{"formula": "trigonal Al3NP2", "sg": "P3m1, #156", "xc": "LDA", "remark": "doubtful: the gap is so narrow that the bands may be crossed or inverted", "computed smallest direct gap [eV]": 0.055}
{"formula": "rhombohedral Bi2Sb2Se3Te3", "sg": "R3m, #160", "case": "ε_biax = -1% in the (0001) plane", "xc": "PBE+D4", "energy relative to the unstrained cell [meV/atom]": 1.507, "mean in-plane stress, positive in tension [GPa]": -0.817}